First-principles data

According to LAK on r²SCAN geometries, a Ga atom (bonded to 4 O; 3.11 Å from the defect) at interstitial H (charge -1; as a hydroxyl; nearest metals In at 2.6 Å, In at 2.8 Å, In at 2.9 Å, Ga at 3.0 Å and In at 3.1 Å) in amorphous In-Ga-Zn oxide (In:Ga:Zn = 2:2:1) (remark: such values missed their lab check; a learned potential made the glass; the structure isn't a minimum in HSE06; metals trap two of the electrons, and in HSE06 such forms are almost never as stable as charge +1; includes a lasting rearrangement of the glass) has a gallium-71 quadrupolar coupling C_Q of 12.6 MHz.
According to HSE06 on r²SCAN geometries, a Ga atom (bonded to 4 O; 3.04 Å from the defect) at interstitial H (charge +1; as a hydroxyl; nearest metals Ga at 2.5 Å, Zn at 2.5 Å, Zn at 2.5 Å, Zn at 2.6 Å and Ga at 3.0 Å) in amorphous InGaZnO4 (remark: such values missed their lab check; a learned potential made the glass) has a gallium-71 quadrupolar coupling C_Q of 21.2 MHz.